1. cubic YIr₂(110) on cubic GaP(110): r2SCAN+rVV10 with HSE06 band edges (remark: this method failed a lab check: a barrier's change between two metals on one substrate) n-type barrier height 1.29 eV, p-type barrier height 0.92 eV
2. Re(0001) on top of MgTiO₃(101̄4): r2SCAN+rVV10 with HSE06 band edges n-type barrier height 1.11 eV
3. single-layer WSe₂ with a monoclinic Al₂O₃(100) overlayer: r2SCAN+rVV10 (remark: this method missed its lab check) normal component of the film's electronic dielectric tensor 3.02
4. tetragonal CuInSe₂(103)/tetragonal CuGaTe₂(103) heterojunction, coincidence cell 2: r2SCAN+rVV10 with dielectric-dependent hybrid r2SCAN band edges (remark: not checked against measurements) valence band offset of CuInSe₂ with respect to CuGaTe₂ -0.51 eV, conduction band offset of CuInSe₂ with respect to CuGaTe₂ -0.87 eV
5. SiC(110) (F4̄3m) with a cubic MgPd(110) overlayer: r2SCAN+rVV10 minimum interfacial distance 2.30 Å, interfacial dipole shift -0.39 eV
6. F-43m GaP(100) on P42/nmc ZrO2(100): r2SCAN+rVV10 work per unit area to separate the interface into two free surfaces 1.44 J m-2, minimum interfacial distance 1.89 Å, interfacial dipole shift 1.49 eV
7. Ti₄P₃/GaN(101̄0) Schottky contact: r2SCAN with HSE06 band edges (remark: this method failed its lab check) n-type barrier height 0.60 eV, p-type barrier height 2.56 eV
8. interface between a-Si₀.₈La₀.₂O₁.₉ and GaN: r2SCAN with hybrid band edges (remark: a learned potential made the glass) valence band offset of GaN with respect to Si₀.₈La₀.₂O₁.₉ 1.656 eV
9. YIn₃/ZnO(0001) Schottky contact: DFT (r2SCAN) interface energy -2.44 J m-2
10. NiAl(110) on Ta2O5(100) (B-type pentoxide structure): r2SCAN+rVV10 with HSE06 band edges n-type barrier height 0.65 eV
11. substitutional In at the SiO₂/Si(110) interface, Si site, abrupt interface model, areal density 1.59 × 10¹⁴ cm⁻²: hybrid DFT (HSE06) (remark: includes band bending; an idealized interface; this method failed its lab check) dopant-induced potential step at the SiO₂/Si interface (positive when SiO₂ bands rise relative to Si) 0.15 eV
12. orthorhombic Sr₂SnS₄(010) with an anti-ThCr2Si2-type Gd₂BiO₂(101) overlayer: r2SCAN+rVV10 minimum interfacial distance 2.26 Å, interfacial dipole shift -0.46 eV